{"compound": "Y₂NiSn", "space_group": "P2₁/m", "method": "r²SCAN", "formation energy [eV/atom]": -0.62}